Calculated properties

Task: estimate the DFT (r2SCAN) result for Li13In3 (Fd-3m, no. 227).
Answer: mean atoms-in-molecules (AIM) basin volume for Li 4.3 Å³ and mean atoms-in-molecules (AIM) basin volume for In 79.0 Å³

Task: estimate the DFT (r2SCAN) result for MgMnAlS4 (Imma).
Answer: mean atoms-in-molecules (AIM) basin volume for Mg 6.3 Å³, mean atoms-in-molecules (AIM) basin volume for Mn 10.2 Å³, mean atoms-in-molecules (AIM) basin volume for Al 4.7 Å³ and mean atoms-in-molecules (AIM) basin volume for S 28.2 Å³

Task: estimate the DFT (r2SCAN) result for CaAg2Zn2 (I4/mmm).
Answer: mean atoms-in-molecules (AIM) basin volume for Ca 15.0 Å³, mean atoms-in-molecules (AIM) basin volume for Ag 24.4 Å³ and mean atoms-in-molecules (AIM) basin volume for Zn 18.6 Å³

Q: What does DFT (r2SCAN) give for SrMgCuSn2 (I-4m2, no. 119)?
A: The mean atoms-in-molecules (AIM) basin volume for Sr is 20.8 Å³, the mean atoms-in-molecules (AIM) basin volume for Mg is 7.2 Å³, the mean atoms-in-molecules (AIM) basin volume for Cu is 21.0 Å³ and the mean atoms-in-molecules (AIM) basin volume for Sn is 38.0 Å³.

Task: estimate the DFT (r2SCAN) result for ordered Mg0.5Cd0.5O (I-42d, no. 122).
Answer: mean atoms-in-molecules (AIM) basin volume for Mg 5.1 Å³, mean atoms-in-molecules (AIM) basin volume for Cd 17.2 Å³ and mean atoms-in-molecules (AIM) basin volume for O 16.5 Å³

Q: What does DFT (r2SCAN) give for W8Mo (I4/mmm, no. 139)?
A: The mean atoms-in-molecules (AIM) basin volume for W is 16.0 Å³ and the mean atoms-in-molecules (AIM) basin volume for Mo is 14.8 Å³.

Q: What does r2SCAN+U give for α-Li3VF6?
A: The mean atoms-in-molecules (AIM) basin volume for Li is 2.9 Å³, the mean atoms-in-molecules (AIM) basin volume for V is 7.7 Å³ and the mean atoms-in-molecules (AIM) basin volume for F is 14.0 Å³.

Task: estimate the DFT (r2SCAN) result for Pd3PtCu (P21/m).
Answer: mean atoms-in-molecules (AIM) basin volume for Pd 14.9 Å³, mean atoms-in-molecules (AIM) basin volume for Pt 16.6 Å³ and mean atoms-in-molecules (AIM) basin volume for Cu 11.1 Å³